DFT results

We ran vdW-DF-cx on Ta4SeS (space group Imma, #74) (remark: doubtful: it includes the strain energy of another functional's geometry) and found that its Ta2Se–Ta2S mixing energy (P4/nmm endmembers as reference) is 8.327 meV atom⁻¹.